1. amorphous HfO2 on monolayer WS2, Hf atom (bonded to 6 O at 2.05 to 2.23 Å; 2.4 Å from the defect's centre; 5.6 Å into the amorphous HfO2 from the interface) at an O vacancy (charge +2; 6.2 Å into the amorphous HfO2 from the interface) in a stack: HSE06 on HSE06+D3(BJ) geometries (remark: one small model of the interface; includes a wider rearrangement of the stack) ground-state intrinsic atomic orbital (IAO) charge on the hafnium atom 1.60 e